DFT results

[r2SCAN] AlGaPAs (Pmm2, #25), neutral gallium monovacancy, 32-atom cell, from the pure elements: E_form = 4.45 eV
[PBE] YAl2N3 (P-3m1), neutral Y vacancy, 24-atom cell, from the pure elements: E_form = 6.12 eV
[PBEsol] SnTiS2Te2 (P3m1, #156), neutral tellurium on the sulfur site (next to 3 Sn), 24-atom cell, from the pure elements (remark: doubtful: it includes the strain energy of another functional's geometry): E_form = 0.67 eV
[rVV10] ScGe2SbTe5 (P3m1, #156), neutral germanium on the antimony site, 36-atom cell, from the pure elements: E_form = -0.06 eV